[r2SCAN+U] ZnCo2O4 (Fd-3m): cell volume per atom = 9 Å3/atom
[r2SCAN] Hf4TlGaPbN2 (P3m1), (0001) surface: surface formation energy = 0.3 J/m2
[r2SCAN] Y9Hf10N20 (P-1), (010) surface: surface formation energy = 1.6 J/m2
[r2SCAN] tetragonal Rh4PdCu4Zn7Ge2 (P4/mmm): D_calc = 9.65 g/cc, E_compound − E_competing phases = 53 meV/atom, atomization energy per atom = 3.63 eV/atom, density of states at the Fermi level = 0.28 per eV per atom